First-principles data

gas-phase reaction InF3(CO) → InF3 + CO
functional: PBE0-D3(BJ)
In-C distance to the leaving ligand in the reactant: 2.510 Å
total Wiberg-Mayer bond order to the leaving ligand: 0.36
relaxed force constant of the bond that breaks: 40 N/m
Bader charge on the leaving ligand in the reactant: 0.09 e
electronic dissociation energy to unrelaxed fragments: 54 kJ/mol

gas-phase reaction InPh3 → InPh2 + Ph
functional: PBE0-D3(BJ)
In-C distance to the leaving ligand in the reactant: 2.144 Å
total Wiberg-Mayer bond order to the leaving ligand: 0.84
relaxed force constant of the bond that breaks: 201 N/m
Bader charge on the leaving ligand in the reactant: -0.42 e
electronic dissociation energy to unrelaxed fragments: 327 kJ/mol